Computed values

When nitrogen at the Σ5 (310)[001] symmetric tilt grain boundary in fcc copper (solute at its minimum-energy site, area per solute 0.81 nm²) is calculated with r²SCAN, the shortest N-Cu distance from the solute is 1.94 Å, the Bader charge of the N solute is -1.26 e and the Voronoi volume of the N solute is 7.7 Å³.